Simulation summary

We ran r²SCAN+rVV10 on C₆H₇K₂NO₉S in P1̄, triclinic and found that its formation energy is -0.86 eV/atom.